orthorhombic Ag₂SrSiTe₄ (I222) was studied in r2SCAN, where its calculated E_gap (HOMO-LUMO) equals 0.000 eV.

A substitutional Cl impurity at the S site (Cl_{S}) (5-fold site) in monoclinic Ba₂SiO₂S₂ (P2₁/m) (1 in 8) was studied in MS2, where its calculated E_gap (HOMO-LUMO) equals 1.499 eV.

Within PBEsol, a substitutional As impurity at the Cd site (As_{Cd}) in černýite (SnCdCu₂S₄) (1 in 4) is found to have a calculated E_gap (HOMO-LUMO) of 0.000 eV.

SnSi7Ge8 (P-4m2) was studied in SOGGA, where its calculated E_gap (HOMO-LUMO) equals 0.154 eV.

Within HSE06, Br substituting for O in beta-PbO2 (P42/mnm) (1 in 16) is found to have a calculated E_gap (HOMO-LUMO) of 0.000 eV.

Within HSE06, a substitutional K impurity at the Ba site (K_{Ba}) in orthorhombic SnHgBaS₄ (Ama2) (1 in 4) (remark: doubtful: a missing or small moment may come from starting with too little spin, or none) is found to have a calculated E_gap (HOMO-LUMO) of 0.000 eV.

Within r2SCAN, a substitutional Mg impurity at the Au site (Mg_{Au}) in trigonal AuAcAsH (P3m1) (1 in 8) is found to have a calculated E_gap (HOMO-LUMO) of 0.000 eV.

Within r²SCAN+D3(BJ), BiSb11Te12 (P-3m1) (middle pair) is found to have a calculated E_gap (HOMO-LUMO) of 0.000 eV.

A neutral missing Sn atom (v_{Sn}) (site 2 of 2) in monoclinic SnGe₅ (Cm) (36-atom cell) was studied in LDA, where its calculated E_gap (HOMO-LUMO) equals 0.000 eV.

A neutral Ta antisite on the Nb site (Ta_{Nb}) in orthorhombic NbTaAs₂ (Imm2) (under -2.4% of biaxial strain in the (001) plane ({001} on the underlying tetragonal axes), 36-atom cell) was studied in optB86b-vdW, where its calculated E_gap (HOMO-LUMO) equals 0.000 eV.

Within PBEsol, a substitutional Nb impurity at the Mo site (Nb_{Mo}) in wolframite-type MoNiO₄ (P2/c) (1 in 4) is found to have a calculated E_gap (HOMO-LUMO) of 0.000 eV.

V substituting for Pb in LiGaPb2O6 (P-31m) (1 in 6) was studied in LDA, where its calculated E_gap (HOMO-LUMO) equals 0.000 eV.

Within r²SCAN+D3(BJ)-ATM, a neutral missing As atom (v_{As}) (site 1 of 4) in rhombohedral Al₇GaAs₄Sb₄ (R3m) (48-atom cell) is found to have a calculated E_gap (HOMO-LUMO) of 0.000 eV.

Within optB88-vdW, Si substituting for As (site 4 of 4) in In7GaAs8 (P2) (1 in 16) is found to have a calculated E_gap (HOMO-LUMO) of 0.000 eV.

Within PBEsol, monoclinic Ti₃Ba₃PO₈ (Cm) (close pair) is found to have a calculated E_gap (HOMO-LUMO) of 0.198 eV.

Within WC, a substitutional Te impurity at the Se site (Te_{Se}) (3-fold site) in orthorhombic TiSe₅ (Cmcm) (10% Te) (remark: doubtful: the k-points may have missed a band edge, or a crossing of bands) is found to have a calculated E_gap (HOMO-LUMO) of 0.130 eV.